{"formula": "orthorhombic Ti12SnPb3", "sg": "Imm2", "xc": "vdW-DF-C09", "remark": "doubtful: it includes the strain energy of another functional's geometry", "formation energy per atom [eV atom⁻¹]": -0.15}
{"formula": "orthorhombic CaSn2Bi2", "sg": "Cmcm", "xc": "SG4", "remark": "doubtful: it includes the strain energy of another functional's geometry", "formation energy per atom [eV atom⁻¹]": -0.38}
{"formula": "monoclinic BaSbO3", "sg": "C2/m", "xc": "DFT (PBEsol)", "formation energy per atom [eV atom⁻¹]": -2.16}
{"formula": "monoclinic SrCa2Zn5Ga4", "sg": "C2", "xc": "DFT (r2SCAN)", "formation energy per atom [eV atom⁻¹]": -0.36}